LDA gives In2AsSb [P3m1, No. 156] a formation energy from the elements of -0.13 eV atom⁻¹.
PBEsol gives Al3PAs2 [Imm2, No. 44] (at 3 GPa) an atomic volume of 21.3 Å³/atom.
rev-vdW-DF2 gives ScSbSeTe2 [Cm, No. 8] a theoretical VBM–CBM gap of 0.39 eV.
PBE predicts that Mg2NiAgSb2 [I-4c2, No. 120] has a net magnetization of 0.00 μ_B/atom.
SevenNet-0 (machine-learned potential) gives BeZn3Te4 [P3m1] an atomic volume of 27.8 Å³/atom.
PBEsol predicts that SnWO5 [I4mm, No. 107] (remark: doubtful) has a CBM effective mass of 1.09 mₑ.
PBEsol gives a sheet of CuNiO4 a net magnetization of 0.13 μ_B/atom.
PET-OMAD-S (machine-learned potential) predicts that Zn2SeTe [R-3m, No. 166] (remark: without LO-TO splitting) has a highest optical phonon frequency at Γ of 150 1/cm.
SevenNet-0 (machine-learned potential) predicts that Ta5ZrC3Si3 [Cm, No. 8] has a formation energy from the elements of -0.55 eV atom⁻¹.
bond-order (force field) predicts that Cd2SeTe [R3m, No. 160] (+2% biaxial strain in the (0001) plane, other dimensions held) (remark: without LO-TO splitting) has a highest optical phonon frequency at Γ of 205 1/cm.
vdW-DF-cx gives NbVN2 [P3m1] an avg. Fermi velocity v_F of 2.666 10⁵ m/s.
PW91 gives ScInN2 [P4/mmm, No. 123] a theoretical VBM–CBM gap of 0.60 eV.